ZrTa$_2$B$_6$ in No. 191 was studied in DFT-r2SCAN, where its optical dielectric constant (real part, 633 nm) equals -11 and its dielectric loss factor ε″ at 633 nm wavelength equals 15. Ca$_3$Ag$_2$Al$_7$ in No. 166 was studied in DFT-r2SCAN, where its optical dielectric constant (real part, 633 nm) equals -6.1 and its dielectric loss factor ε″ at 633 nm wavelength equals 22.